With harmonic transition-state theory on r2SCAN+rVV10//rev-vdW-DF2, we obtain for splitting of CH₃OH* into CH₃* + OH* on the mixed aluminum/scandium-terminated Al₃Sc(111) surface (remark: the same calculation in rev-vdW-DF2 missed its lab check on barriers) a log10 of the forward rate constant in s⁻¹ at 200 °C of 2.1, a log10 of the forward rate constant in s⁻¹ at 300 °C of 4.1, a log10 of the forward rate constant in s⁻¹ at 400 °C of 5.4, a lg(k_rev/s⁻¹) at 300 °C, site-normalised, unit coverages of -10.1 and a base-10 logarithm of the reactive sticking coefficient at 300 °C of -3.5.
Calculations on the reaction Al(iPr-amd)I* → AlI* + iPr-amd* on Al-terminated θ-CuAl2(001) (iPr-amd: N,N'-diisopropylacetamidinate) with harmonic transition-state theory on RPBE//rev-vdW-DF2 yield a log10 of the forward rate constant in s⁻¹ at 200 °C of 10.3, a log10 of the forward rate constant in s⁻¹ at 300 °C of 10.9, a log10 of the forward rate constant in s⁻¹ at 400 °C of 11.3 and a lg(k_rev/s⁻¹) at 300 °C, site-normalised, unit coverages of 6.0.
Calculations on the reaction Si2H6* → 2 SiH3* on Ni-terminated δ-Ni2Si(100) (axes b < a < c) with harmonic transition-state theory on r2SCAN+rVV10//rev-vdW-DF2 (remark: the same calculation in rev-vdW-DF2 missed its lab check on barriers; an earlier saddle may be higher; it probably has a faster way to split) yield a log10 of the forward rate constant in s⁻¹ at 200 °C of 2.9, a log10 of the forward rate constant in s⁻¹ at 300 °C of 4.8, a log10 of the forward rate constant in s⁻¹ at 400 °C of 6.2, a lg(k_rev/s⁻¹) at 300 °C, site-normalised, unit coverages of -3.7 and a base-10 logarithm of the reactive sticking coefficient at 300 °C of 0.0.
Calculations on the dissociation of adsorbed CHNH into adsorbed CNH and H on Mo/Si-terminated tetragonal MoSi₂(110) with harmonic transition-state theory on RPBE//rev-vdW-DF2 (remark: a much lower path may exist) yield a log10 of the forward rate constant in s⁻¹ at 200 °C of 3.1, a log10 of the forward rate constant in s⁻¹ at 300 °C of 5.3, a log10 of the forward rate constant in s⁻¹ at 400 °C of 6.9 and a lg(k_rev/s⁻¹) at 300 °C, site-normalised, unit coverages of 10.7.
With harmonic transition-state theory on optB88-vdW//rev-vdW-DF2, we obtain for the formation of NH* and H* from NH₂* on the Mo/N-terminated β-Mo₂N(001) slab (remark: the same calculation in rev-vdW-DF2 missed its lab check on barriers) a log10 of the forward rate constant in s⁻¹ at 200 °C of 2.4, a log10 of the forward rate constant in s⁻¹ at 300 °C of 4.3, a log10 of the forward rate constant in s⁻¹ at 400 °C of 5.6 and a lg(k_rev/s⁻¹) at 300 °C, site-normalised, unit coverages of 0.6.
With harmonic transition-state theory on r2SCAN+rVV10//rev-vdW-DF2, we obtain for the decomposition of surface-bound CH₃CH₂C(O)CHCHCHCH to surface-bound CH₃CH₂C(O)CHCHCCH and hydrogen adatom on Mo(110) (remark: the same calculation in rev-vdW-DF2 missed its lab check on barriers) a log10 of the forward rate constant in s⁻¹ at 200 °C of 10.2, a log10 of the forward rate constant in s⁻¹ at 300 °C of 10.7, a log10 of the forward rate constant in s⁻¹ at 400 °C of 11.1 and a lg(k_rev/s⁻¹) at 300 °C, site-normalised, unit coverages of 3.6.
With harmonic transition-state theory on RPBE//rev-vdW-DF2, we obtain for the dissociation of adsorbed BC into adsorbed B and C on the Si-terminated (111) surface of CoSi₂ a log10 of the forward rate constant in s⁻¹ at 200 °C of -3.0, a log10 of the forward rate constant in s⁻¹ at 300 °C of -0.2 and a log10 of the forward rate constant in s⁻¹ at 400 °C of 1.8.
Calculations on the reaction Rh(hfac)(CO)2* + O* → Rh(CF3C(O)CC(CF3)O)(CO)2* + OH* on Rh(211) (hfac: hexafluoroacetylacetonate) with harmonic transition-state theory on optB88-vdW//rev-vdW-DF2 (remark: the same calculation in rev-vdW-DF2 missed its lab check on barriers) yield a 200 °C forward rate constant per site at unit coverages, log10(k/s⁻¹) of -10.0, a 300 °C forward rate constant per site at unit coverages, log10(k/s⁻¹) of -6.2, a 400 °C forward rate constant per site at unit coverages, log10(k/s⁻¹) of -3.6 and a lg(k_rev/s⁻¹) at 300 °C, site-normalised, unit coverages of -8.0.
Calculations on conversion of surface-bound cyclo[C(CH₂CH₂)CHCHCHCH] to cyclo[C(CHCH₂)CHCHCHCH] by O adatoms, with OH* as co-product, on Ru(101̄1) with harmonic transition-state theory on RPBE//rev-vdW-DF2 (remark: only an estimate, as no saddle converged) yield a 200 °C forward rate constant per site at unit coverages, log10(k/s⁻¹) of 1.4, a 300 °C forward rate constant per site at unit coverages, log10(k/s⁻¹) of 3.4, a 400 °C forward rate constant per site at unit coverages, log10(k/s⁻¹) of 4.9 and a lg(k_rev/s⁻¹) at 300 °C, site-normalised, unit coverages of 2.4.
With harmonic transition-state theory on rev-vdW-DF2, we obtain for CH₂N* → CH₂* + N* on the Hf/N-terminated HfN(100) surface (remark: this method missed its lab check on barriers; the program warned about an electronic state) a log10 of the forward rate constant in s⁻¹ at 200 °C of -6.6, a log10 of the forward rate constant in s⁻¹ at 300 °C of -3.5, a log10 of the forward rate constant in s⁻¹ at 400 °C of -1.3 and a lg(k_rev/s⁻¹) at 300 °C, site-normalised, unit coverages of 7.9.
Calculations on the reaction of Ir(acac)2* with H* to form Ir(acac)* and Hacac* on the Ir(211) surface (Hacac: acetylacetone (enol), acac: acetylacetonate) with harmonic transition-state theory on optB88-vdW//rev-vdW-DF2 (remark: the same calculation in rev-vdW-DF2 missed its lab check on barriers; the path may rise further; a lower path, on which other bonds change too, may exist; the barrier may be far too high, as the path may not begin at the reactant's lowest pose; only an estimate, as no saddle converged) yield a 200 °C forward rate constant per site at unit coverages, log10(k/s⁻¹) of -9.0, a 300 °C forward rate constant per site at unit coverages, log10(k/s⁻¹) of -5.3, a 400 °C forward rate constant per site at unit coverages, log10(k/s⁻¹) of -2.7 and a lg(k_rev/s⁻¹) at 300 °C, site-normalised, unit coverages of -2.5.
Calculations on the reaction SiF2CH3* → CH3* + SiF2* on Si-terminated PtSi(011) (axes b < a < c) with harmonic transition-state theory on r2SCAN+rVV10//rev-vdW-DF2 (remark: the same calculation in rev-vdW-DF2 missed its lab check on barriers) yield a log10 of the forward rate constant in s⁻¹ at 200 °C of -1.1, a log10 of the forward rate constant in s⁻¹ at 300 °C of 1.2, a log10 of the forward rate constant in s⁻¹ at 400 °C of 2.8 and a lg(k_rev/s⁻¹) at 300 °C, site-normalised, unit coverages of -1.0.